DFT results

Task: estimate the M06-SX result for a neutral Mg-on-In antisite in Mg3ZnIn2 (space group P4/mmm) (24-atom cell).
Answer: electronic density of states near the Fermi level (within about 0.4 eV) 0.308 states/eV per atom

Q: What does PET-MAD-S 1.6 (machine-learned potential) give for a neutral Hg vacancy in CdHgSeTe (space group R3m) (28-atom cell, from the pure elements)?
A: The ΔEf is 1.85 eV.

Task: estimate the r²SCAN result for the (110) surface of Fe4CoAl (space group P4/mmm) (7.9 Å film).
Answer: total magnetic moment per atom 2.05 μ_B/atom

Q: What does LDA give for the (100) facet of PdHf2Si2 (space group Immm) (film thickness 3.8 Å) (remark: doubtful)?
A: The E_vac − EF is 4.00 eV.